DFT results

Task: estimate the PW91 result for Ga3AlAs2PSb (#6).
Answer: energy of mixing from Ga3AlAs3Sb and Ga3AlP3Sb in the Pmm2 structure 6.130 meV/atom